First-principles data

r²SCAN+rVV10 gives one CH4 molecule in hydrogenated amorphous carbon (a-C:H) with 36% H (modelled as C96H54) (at one cell's bottleneck, in a ring of 28 C atoms, centred 1.35 Å from the nearest atom of the undisturbed glass, closest contact H to H 1.75 Å) (remark: not checked against measurements; the glass is a bond-switching model) a barrier to permeation (highest point of the easiest path through the glass, relative to the free gas) of 2.41 eV, a barrier to diffusion (highest point of the easiest path through the glass, relative to the lowest site) of 2.05 eV and a zero-point correction to the barrier to permeation of 0.16 eV. r²SCAN on r²SCAN+rVV10 geometries gives one CO2 molecule in a-SiO2 with a low mass density (one amorphous cell, at its Si9O9 ring bottleneck, nearest atom 2.83 Å from the center in the gas-free matrix, minimum penetrant–matrix distance C–O 2.89 Å) (remark: not checked against measurements; the glass is a bond-switching model) a barrier to permeation (highest point of the easiest path through the glass, relative to the free gas) of 0.02 eV and a barrier to diffusion (highest point of the easiest path through the glass, relative to the lowest site) of 0.22 eV. r²SCAN+rVV10 gives one Ne atom in Si3N4 in the amorphous state (one amorphous cell, at its Si5N5 ring bottleneck, nearest atom 1.69 Å from the center in the gas-free matrix, minimum penetrant–matrix distance Ne–N 2.07 Å) (remark: not checked against measurements; a learned potential made the glass) a barrier to permeation (highest point of the easiest path through the glass, relative to the free gas) of 4.06 eV, a barrier to diffusion (highest point of the easiest path through the glass, relative to the lowest site) of 3.54 eV and a zero-point correction to the barrier to permeation of 0.06 eV. rev-vdW-DF2 on r²SCAN+rVV10 geometries gives one CH4 molecule in OSG (SiCOH) with one methyl group per three Si atoms (modeled as Si30C10O55H30) (in the limiting constriction of one cell, whose centre lies 1.53 Å from the nearest atom of the undistorted network, shortest contact 2.12 Å for H···H) (remark: not checked against measurements; the glass is a bond-switching model; a lower path may be missing) a barrier to permeation (highest point of the easiest path through the glass, relative to the free gas) of 0.80 eV and a barrier to diffusion (highest point of the easiest path through the glass, relative to the lowest site) of 1.07 eV. r²SCAN+rVV10 gives one HCl molecule in amorphous fluorinated silicon oxide (SiOF) with 7 at.% fluorine (simulation cell Si36F8O68) (at the migration bottleneck of one glass model, centred 2.53 Å from the nearest atom before gas insertion, tightest contact 1.75 Å from guest H to host F) (remark: not checked against measurements; the glass is a bond-switching model) a barrier to permeation (highest point of the easiest path through the glass, relative to the free gas) of 0.25 eV, a barrier to diffusion (highest point of the easiest path through the glass, relative to the lowest site) of 0.66 eV and a zero-point correction to the barrier to permeation of 0.06 eV. r²SCAN on r²SCAN+rVV10 geometries gives one CH4 molecule in organosilicate glass (SiCOH) with two methyl groups to three Si (modelled as Si27C18O45H54) (at one cell's bottleneck, centred 2.17 Å from the nearest atom of the undisturbed glass, closest contact H to H 2.23 Å) (remark: not checked against measurements; the glass is a bond-switching model) a barrier to permeation (highest point of the easiest path through the glass, relative to the free gas) of 0.37 eV and a barrier to diffusion (highest point of the easiest path through the glass, relative to the lowest site) of 0.41 eV. r²SCAN on r²SCAN+rVV10 geometries gives one N2 molecule in methylated silica glass (SiCOH) with equal numbers of methyl groups and Si atoms (simulation cell Si22C22O33H66) (remark: not checked against measurements; the glass is a bond-switching model; in some cells what the saddle joins is unconfirmed, or a lower path may be missing, or the top is approximate, as no saddle converged, or the gas only turns or shifts at the saddle, or one of the path's saddles is unconfirmed, so the barrier may be too low) a barrier to permeation (highest point of the easiest path through the glass, relative to the free gas, median over 5 cells) of 0.42 eV and a barrier to diffusion (highest point of the easiest path through the glass, relative to the lowest site, median over 5 cells) of 0.43 eV. rev-vdW-DF2 on r²SCAN+rVV10 geometries predicts that one HCl molecule in borophosphosilicate glass (BPSG) with 3 B and 2 P atoms per 14 Si atoms (Si28B6P4O75 cell) (at the bottleneck in one glass model, encircled by 5 Si, 1 B, 1 P and 7 O atoms, centred 2.22 Å from the closest atom of the undistorted host, tightest contact 2.19 Å from guest H to host O) (remark: not checked against measurements; the glass is a bond-switching model; for the intact gas, which may also react with the glass) has a barrier to permeation (highest point of the easiest path through the glass, relative to the free gas) of 0.99 eV and a barrier to diffusion (highest point of the easiest path through the glass, relative to the lowest site) of 1.43 eV. rev-vdW-DF2 on r²SCAN+rVV10 geometries predicts that one CO molecule in hydrogenated amorphous silicon carbide (a-SiC:H, 42 at.% H, Si40C44H60 cell) (remark: not checked against measurements; the glass is a bond-switching model; for the intact gas, which may also react with the glass; in some cells a lower path may be missing) has a barrier to permeation (highest point of the easiest path through the glass, relative to the free gas, median over 5 cells) of 1.78 eV and a barrier to diffusion (highest point of the easiest path through the glass, relative to the lowest site, median over 5 cells) of 1.61 eV. rev-vdW-DF2 on r²SCAN+rVV10 geometries gives one H2 molecule in amorphous SiOC (9 at.% C, no H, modeled as Si42C10O64) (bottleneck geometry for a single cell: centre to nearest atom of the empty glass 2.33 Å, ring composition 10 Si, 1 C and 9 O, shortest guest–glass separation H···O 2.20 Å) (remark: not checked against measurements; the glass is a bond-switching model) a barrier to permeation (highest point of the easiest path through the glass, relative to the free gas) of 0.18 eV and a barrier to diffusion (highest point of the easiest path through the glass, relative to the lowest site) of 0.33 eV. r²SCAN+rVV10 predicts that one CO molecule in phosphosilicate glass with one P to eight Si (modelled as Si32P4O74) (at one cell's bottleneck, in a ring of 9 Si, 1 P and 10 O atoms, centred 2.22 Å from the nearest atom of the undisturbed glass, closest contact C to O 2.46 Å) (remark: not checked against measurements; the glass is a bond-switching model) has a barrier to permeation (highest point of the easiest path through the glass, relative to the free gas) of 0.88 eV, a barrier to diffusion (highest point of the easiest path through the glass, relative to the lowest site) of 1.25 eV and a zero-point correction to the barrier to permeation of 0.05 eV. r²SCAN+rVV10 predicts that one H2 molecule in Si4O5N2 in the amorphous state (bottleneck geometry for a single cell: centre to nearest atom of the empty glass 2.16 Å, ring composition 7 Si, 3 N and 4 O, shortest guest–glass separation H···O 2.17 Å) (remark: not checked against measurements; a learned potential made the glass; the top is approximate, as no saddle converged) has a barrier to permeation (highest point of the easiest path through the glass, relative to the free gas) of 0.65 eV, a barrier to diffusion (highest point of the easiest path through the glass, relative to the lowest site) of 0.78 eV and a zero-point correction to the barrier to permeation of 0.15 eV. r²SCAN on r²SCAN+rVV10 geometries predicts that one N2 molecule in hydrogenated a-SiCN containing 39 atom % H (Si36N22C28H54 supercell) (at the migration bottleneck of one glass model, centred 1.94 Å from the nearest atom before gas insertion, tightest contact 2.20 Å from guest N to host H) (remark: not checked against measurements; the glass is a bond-switching model; a lower path may be missing) has a barrier to permeation (highest point of the easiest path through the glass, relative to the free gas) of 0.73 eV and a barrier to diffusion (highest point of the easiest path through the glass, relative to the lowest site) of 0.65 eV. rev-vdW-DF2 on r²SCAN+rVV10 geometries gives one NO molecule in amorphous SiOCN with 11 at.% H (Si40O40N18C10H14 model) (diffusion bottleneck of a single cell, ring with 7 Si, 2 N and 5 O, center 1.8 Å from the nearest atom of the guest-free host, shortest contact d(N–O) = 2.40 Å) (remark: not checked against measurements; the glass is a bond-switching model; the search can miss sites where the gas takes an electron or reacts) a barrier to permeation (highest point of the easiest path through the glass, relative to the free gas) of 1.72 eV and a barrier to diffusion (highest point of the easiest path through the glass, relative to the lowest site) of 2.07 eV. rev-vdW-DF2 on r²SCAN+rVV10 geometries gives one H2 molecule in SiOₓ glass (x = 1.75, simulated as Si40O70) (one amorphous cell, at its Si8O7 ring bottleneck, nearest atom 2.19 Å from the center in the gas-free matrix, minimum penetrant–matrix distance H–O 2.22 Å) (remark: not checked against measurements; the glass is a bond-switching model) a barrier to permeation (highest point of the easiest path through the glass, relative to the free gas) of 0.45 eV and a barrier to diffusion (highest point of the easiest path through the glass, relative to the lowest site) of 0.60 eV. r²SCAN+rVV10 gives one CH4 molecule in hydrogenated amorphous silicon carbonitride (SiCN:H) with 21% H (modelled as Si46N32C26H28) (at one cell's bottleneck, in a ring of 10 Si, 4 C and 6 N atoms, centred 1.18 Å from the nearest atom of the undisturbed glass, closest contact H to H 1.65 Å) (remark: not checked against measurements; the glass is a bond-switching model; for the intact gas, which may also react with the glass) a barrier to permeation (highest point of the easiest path through the glass, relative to the free gas) of 2.90 eV, a barrier to diffusion (highest point of the easiest path through the glass, relative to the lowest site) of 2.71 eV and a zero-point correction to the barrier to permeation of 0.17 eV.